HSE06-D3(BJ)//r²SCAN+rVV10 with a ωB97M-V cluster correction gives the reaction BCl3 → BCl2* + Cl* (dissociative adsorption) on fully dehydroxylated α-quartz SiO2(0001) surface terminated by siloxane bridges (1.44 nm² cell) (remark: r2SCAN+rVV10 missed its lab check on barriers; another bond may react more easily; may be largely strain) an activation energy of the backward reaction of 0.42 eV.
DFT-PBEsol gives polar orthorhombic (Pca21) HfO2 with Sn on 6.25% of the cation sites ((111) film at 0% biaxial strain, one quasi-random Hf30Sn2O64 cell, uniform polarization reversal with oxygen crossing the cation planes, through Pbcm) (remark: not checked against measurements) a ferroelectric switching barrier of 171.4 meV per formula unit, an end-point energy difference of the switching path (final minus initial) at fixed dopant arrangement of 0.2 meV per formula unit and a spontaneous polarization Ps (half the switched charge along c) of 69.2 μC cm⁻².
DFT-PBEsol gives the band of the Si-N stretch of NH2 bonded to Si (mixed with the motion of the slab's own bonds; the higher in wavenumber of 2 such; 3 modes per cell) at the reacting site after the step Ru(dmbd)(CO)3 → Ru(dmbd)(CO)2* + CO (dmbd = 2,3-dimethylbutadiene) on β-Si3N4(0001) with 6.0 NH2 and 6.0 NH per nm² (1.5 nm² cell) (remark: the product may have lower forms) a mean bond length ⟨r⟩ of the stretching bonds of 1.716 Å.
harmonic transition-state theory on optB88-vdW//rev-vdW-DF2 predicts that TiBr4* → TiBr3* + Br* on Si-terminated C54-TiSi2(111) with 5.9 I/nm² preadsorbed (1.36 nm² cell) (remark: the same calculation in rev-vdW-DF2 missed its lab check on clean surfaces' barriers; the layer has a lower arrangement that the search missed; the layer rearranges into a higher form than its reference, and a lower one may exist; only an estimate, as no saddle converged; may be too fast, as any rise to the separated fragments isn't counted) has a decadic logarithm of the forward rate coefficient in s⁻¹ at 200 °C of 9.0, a decadic logarithm of the forward rate coefficient in s⁻¹ at 300 °C of 9.5 and a decadic logarithm of the forward rate coefficient in s⁻¹ at 400 °C of 9.9.
LDA + Kubo-Greenwood on PBEsol geometries gives randomly placed P atoms on Al sites in Al3Sc (space group Pm-3m) (12.0 per 100 lattice sites, or 16% of the Al sites, atoms at rest, averaged over directions) an electrical resistivity in the T → 0 limit of 80.5 uOhm cm and a concentration-normalised residual resistivity of the defects of 6.7 μΩ cm per % of sites.
B3LYP-D4/C-PCM gives the first intermediate in the aqueous cleavage of the Si-O bond of SiF3-OAl(OH)3⁻ (a cluster model of a silicate of Al) by water (helped by H3PO4) (3 further explicit waters, etchant at 1 mol/L, associative path; at this point: adduct) a r(Si–O_leaving) of 1.627 Å.
r²SCAN with a full core hole predicts that an O atom (of a hydroxyl; neighbours Zn at 2.01 Å (which has 4 O), Zn at 2.10 Å (4 O), In at 2.15 Å (5 O); H at 0.997 Å; 1.0 Å from the defect) at interstitial H (charge +1; as a hydroxyl; nearest metals Zn at 2.4 Å, Zn at 2.4 Å, Zn at 2.5 Å, Zn at 2.6 Å and Zn at 2.7 Å) in amorphous indium-zinc oxide (1:5 In:Zn) (1 eV broadening, energy scale calibrated to ZnO's measured peak) (remark: such values missed their lab check; a learned potential made the glass; includes a lasting rearrangement of the glass) has a leading-edge position of the O K-edge XAS at σ_abs = 0.25 Mb of 533.45 eV, a centre of gravity of the oxygen K-edge X-ray absorption spectrum over 528–548 eV of 539.68 eV, a location of the 1st of 4 maxima in the O K-edge absorption cross-section of 536.5 eV, an energy of the 2nd of 4 maxima in the oxygen K-edge X-ray absorption spectrum of 538.4 eV, an E_peak (O K-edge absorption, peak 3 of 4) of 540.2 eV and an O K-edge XAS peak position (4th of 4 peaks) of 544.9 eV.
ωB97X-D3(BJ) gives gaseous BMe3(PMe3) (name: trimethyl(trimethylphosphine)boron) a B–C interatomic distance (central atom to ligand) of 1.631 Å, a d(B–P) of 1.959 Å, a θ(C–B–C) of 113 ° and an angle between the B–C and B–P bonds of 106 °.